According to r2SCAN+rVV10, PaCu2Ba2Se5 in No. 12 has a Ba 5p PDOS per atom integrated over occupied states of 6.0, an occupied Ba 5p band centre relative to the VBM of -13.66 eV, a Cu 3d PDOS per atom integrated over occupied states of 9.7, an occupied Cu 3d band centre relative to the VBM of -2.55 eV, a Pa 6d PDOS per atom integrated over occupied states of 2.6 and a Pa 5f PDOS per atom integrated over occupied states of 1.9.
At the r2SCAN+rVV10 level, CuBiCsCl5 in No. 15 shows a Cu–Cl nearest-neighbor distance of 2.29 Å, a Bi–Cl nearest-neighbor distance of 2.68 Å and a Cs–Cl nearest-neighbor distance of 3.33 Å.
At the r2SCAN level, Al5Ho3O12 in No. 230 shows an E(VB) − E(VB−1) of 0.00 eV.
According to r2SCAN, AlHfSi in No. 63 has a Hf 5d PDOS per atom integrated over occupied states of 3.3, a centre of gravity of the occupied Hf 5d states with respect to the Fermi energy of -2.87 eV, an Al 3p PDOS per atom integrated over occupied states of 2.1, a centre of gravity of the occupied Al 3p states with respect to the Fermi energy of -5.17 eV, a Si 3p PDOS per atom integrated over occupied states of 3.0 and a centre of gravity of the occupied Si 3p states with respect to the Fermi energy of -4.13 eV.
At the r2SCAN+rVV10 level, Ag3CuBa2Sb4 in No. 115 shows a plasma frequency ω_p of 4.36 eV, an rms band velocity at the Fermi level of 7.68 ×10⁵ m/s, a ρλ of 21.6 ×10⁻¹⁶ Ω m², a ħω_p,min of 1.99 eV, a plasma frequency along the direction where it is highest of 5.15 eV and a product of bulk resistivity and mean free path (ρ_0λ) along the optimal axis of 16.0 ×10⁻¹⁶ Ω m².
At the r2SCAN+rVV10 shifted to the HSE06 gap level, Na3La2CeS6 in C2/m shows a long-wavelength index of refraction of 2.07, an electronic dielectric constant of 4.28, a n(589 nm) of 2.13, a long-wavelength Δn of 0.104, a birefringence value (Δn) at λ = 589 nm of 0.118 and an Abbe coefficient of 24.
At the r2SCAN level, Ti4CaS8 in No. 166 shows a magnetic moment per atom of 0.1 μB/atom.
According to r2SCAN, La6MnGe2S14 in P3 has an electron effective mass m* of 1.40 m_e.
At the r2SCAN level, Cs2TeF7 in C2/c shows a mean net atomic charge of Cs from Bader analysis of 0.94 e, a mean net atomic charge of Te from Bader analysis of 3.18 e and a mean net atomic charge of F from Bader analysis of -0.72 e.
According to r2SCAN, ZnCuAs in No. 216 has an atomic volume of 16 Å³ per atom.
According to GW (G0W0@r2SCAN), Cu6SnWS8 in F-43m has a quasiparticle residue at the top of the valence band of 0.70 and a quasi-particle pole strength at the conduction band bottom of 0.75.
According to r2SCAN, V3Pd in Cmmm has a reflectivity at 450 nm of 56 %, a reflectivity at 550 nm of 60 %, a reflectivity at 633 nm of 61 % and a reflectivity at 650 nm of 61 %.